DFT results

Pd impurity at the bcc-Mo Σ13(510)[001] STGB, most stable site, one solute atom per 0.76 nm² | r²SCAN | closest Pd-Mo separation at the solute atom: 2.88 Å | Bader charge of the palladium solute: -0.71 e | atomic volume of the Pd solute (Voronoi): 19.2 Å^3